Relaxed structures from a DFT study of the gas-phase insertion Ti(CH3)Cl3 + SiCl2 → Ti(SiCl3)(CH3)Cl2

They can include metastable forms and fragments. Learned potentials proposed many of the starting structures.

The reactants' complex (1 C, 5 Cl, 3 H, 1 Si and 1 Ti atoms, singlet), relaxed in ωB97X-D3(BJ):
11
pbc="F F F"
Ti 0.365 -0.079 0.559
C 0.089 -1.228 -1.097
H -0.973 -1.488 -1.206
H 0.688 -2.133 -0.909
H 0.458 -0.704 -1.989
Cl 0.07 1.994 2.124
Cl -0.121 -1.56 2.075
Cl 2.539 -0.031 0.556
Cl -2.136 0.597 0.403
Si -1.26 2.641 0.478
Cl 0.28 1.991 -0.994
